Mo4W5 (P-3m1), +4.5% shear strain between [1-100] and [0001] by r2SCAN meta-GGA (remark: without LO-TO splitting) => top optical phonon 266 cm-1
V₆CuNi (Pm-3) by DFT (PBEsol) (remark: without LO-TO splitting) => top optical phonon 317 cm-1
NbCu₃ (P4/mmm) by DFT (PBEsol) (remark: without LO-TO splitting) => top optical phonon 254 cm-1
Ga₃Al₂Sb₅ (I-4m2) by DFT (PBEsol) (remark: without LO-TO splitting) => top optical phonon 332 cm-1